Simulation summary

Mo2TcGe in P42/mmc, (102) surface by DFT-PBEsol → surface formation energy 2.61 J/m2